Task: estimate the PBEsol result for AlSb in F4̄3m, no. 216 ((111)[11̄0] shear loading, all other σij = 0).
Answer: true shear stress τ at γ = 21% 3.72 GPa, true shear stress τ at γ = 24.5% 3.79 GPa, true shear stress τ at γ = 28% 3.74 GPa and true shear stress τ at γ = 31.5% 3.49 GPa